polar orthorhombic (Pca21) Hf0.5Zr0.5O2 with Ga on 6.25% of the cation sites and compensating vacancies on 1.56% of the O sites, (001) film at +2% biaxial strain, one quasi-random Hf15Zr15Ga2O63 cell by GGA-PBEsol (remark: not checked against measurements) -> εr^S (static, mean) 28.0, εzz^S (static, z along the film normal) 29.9, average high-frequency dielectric constant ε∞ 5.25, static dielectric constant along the long a axis at fixed strain 22.3, static dielectric constant along b at fixed strain 31.8, static k value along the polar c axis at fixed strain 29.9
TiO2 in the rutile structure with Zr occupying 5 of the Ti sites in 8 formula units, one quasi-random cell, stress-free, space group Imm2, the ideal rutile cell's axes a ≤ b, single domain at 0 K and fixed strain by LDA (remark: the same calculation in r2SCAN+rVV10 missed its lab check; the cell is polar, so this may be a frozen ferroelectric's response; undoped rutile TiO2 comes out much too soft) -> isotropic average of the static dielectric tensor 48.6, static dielectric constant along a 46.5, static relative permittivity along the b axis 46.5, static permittivity parallel to the c axis 52.7
vacancy-compensated Gd-doped Pca2₁ Hf0.5Zr0.5O2, Gd on 6.25% of cation sites and vacancies on 1.56% of O sites, (001) film, εxx = εyy = 0%, single SQS cell (Hf15Zr15Gd2O63) by LDA (remark: not checked against measurements) -> εr^S (static, mean) 23.0, εzz^S (static, z along the film normal) 24.4, average high-frequency dielectric constant ε∞ 5.26, static dielectric constant along the long a axis at fixed strain 20.0, static dielectric constant along b at fixed strain 24.6, static k value along the polar c axis at fixed strain 24.4
monoclinic (P21/c) HfO2 with Si on 6.25% of the cation sites, clamped to the polar phase's (001) plane at +3% biaxial strain, in its own lowest orientation, one quasi-random Hf30Si2O64 cell by r²SCAN+rVV10 (remark: not checked against measurements) -> εr^S (static, mean) 17.5, static relative permittivity perpendicular to the film, strain fixed, long and twofold axes in-plane 19.0, average high-frequency dielectric constant ε∞ 4.47, smallest principal component of the clamped static dielectric tensor 15.0, middle principal static relative permittivity at fixed strain 18.0, largest principal static dielectric constant at fixed strain 19.4
tetragonal (P42/nmc) ZrO2 with Ca on 3.12% of the cation sites and compensating vacancies on 1.56% of the O sites, stress-free, one quasi-random Zr31CaO63 cell by GGA-PBEsol (remark: the same calculation in r2SCAN+rVV10 missed its lab check) -> εr^S (static, mean) 48.7, smallest principal component of the clamped static dielectric tensor 21.2, middle principal static relative permittivity at fixed strain 60.4, largest principal static dielectric constant at fixed strain 64.6
Y-doped ferroelectric HfO2 (Pca21, 6.25% cation substitution, 1.56% of O sites vacant for charge compensation) with dopants filling adjacent (001) cation planes one after another, unstrained Hf30Y2O63 supercell by r²SCAN -> εr^S (static, mean) 21.9, static dielectric constant along the long a axis at fixed strain 19.4, static dielectric constant along b at fixed strain 23.2, static k value along the polar c axis at fixed strain 23.1
Hf0.5Zr0.5O2 with the monoclinic P21/c structure, Ba acceptors on 3.12% of the cation sublattice, O-site vacancies (1.56%) providing charge compensation, in-plane lattice fixed to the polar phase's (001) plane at -1% biaxial strain, most stable orientation of this phase, one Zr16Hf15BaO63 special quasirandom structure by r²SCAN (remark: not checked against measurements) -> εr^S (static, mean) 18.8, static κ normal to the film at fixed strain, long axis out-of-plane, 2-fold axis in-plane 16.2, average high-frequency dielectric constant ε∞ 4.72, smallest principal component of the clamped static dielectric tensor 15.7, middle principal static relative permittivity at fixed strain 20.3, largest principal static dielectric constant at fixed strain 20.3
vacancy-compensated Be-doped Pca2₁ ZrO2, Be on 3.12% of cation sites and vacancies on 1.56% of O sites, (001) film, εxx = εyy = +2%, single SQS cell (Zr31BeO63) by r²SCAN+rVV10 (remark: not checked against measurements) -> εr^S (static, mean) 29.9, εzz^S (static, z along the film normal) 34.5, average high-frequency dielectric constant ε∞ 4.95, static dielectric constant along the long a axis at fixed strain 23.5, static dielectric constant along b at fixed strain 31.9, static k value along the polar c axis at fixed strain 34.5
anatase TiO2 with 1 Mg for Ti and 2 Ta for Ti in 8 formula units, lowest arrangement found, stress-free, space group Cm, the ideal anatase cell's axes a ≤ b, single domain at 0 K and fixed strain by GGA-PBEsol (remark: the same calculation in r2SCAN+rVV10 missed its lab check; the cell is polar, so this may be a frozen ferroelectric's response) -> isotropic average of the static dielectric tensor 75.9, static dielectric constant along a 103, static relative permittivity along the b axis 104, static permittivity parallel to the c axis 21.1
HfO2 with the monoclinic P21/c structure, Sr acceptors on 6.25% of the cation sublattice, O-site vacancies (3.12%) providing charge compensation, in-plane lattice fixed to the polar phase's (111) plane at +2% biaxial strain, most stable orientation of this phase, one Hf30Sr2O62 special quasirandom structure by GGA-PBEsol (remark: not checked against measurements) -> εr^S (static, mean) 21.1, clamped out-of-plane static dielectric constant, long axis tilted ~55° and 2-fold axis ~55° from the film normal, the normal lying within the obtuse angle 25.6, average high-frequency dielectric constant ε∞ 4.96, smallest principal component of the clamped static dielectric tensor 16.3, middle principal static relative permittivity at fixed strain 20.6, largest principal static dielectric constant at fixed strain 26.3
polar orthorhombic (Pca21) Hf0.5Zr0.5O2 with Sc on 12.5% of the cation sites and Ta on 12.5% of the cation sites, stress-free, one quasi-random Hf12Zr12Sc4Ta4O64 cell by LDA -> εr^S (static, mean) 23.4, static dielectric constant along the long a axis at fixed strain 20.9, static dielectric constant along b at fixed strain 25.8, static k value along the polar c axis at fixed strain 23.5
monoclinic ZrO2 (P21/c), +3% biaxial strain relative to the polar phase's (001) plane, lowest-energy orientation for this phase by r²SCAN+rVV10 (remark: not checked against measurements) -> εr^S (static, mean) 20.0, static relative permittivity perpendicular to the film, strain fixed, long and twofold axes in-plane 22.2, average high-frequency dielectric constant ε∞ 4.86, smallest principal component of the clamped static dielectric tensor 16.9, middle principal static relative permittivity at fixed strain 21.0, largest principal static dielectric constant at fixed strain 22.2